Computed values

| Compound | Symmetry | Theory | Worst-axis ρ<sub>0λ</sub> [×10⁻¹⁶ Ω m²] |
|---|---|---|---|
| tantalum chromium phosphide TaCrP<sub>4</sub> | Cm | DFT-r2SCAN | 76.4 |